Computed values

Compound	Symmetry	Method	Formation energy from the elements [eV atom⁻¹]
Co3PtCu4	P2/m	r²SCAN	0.06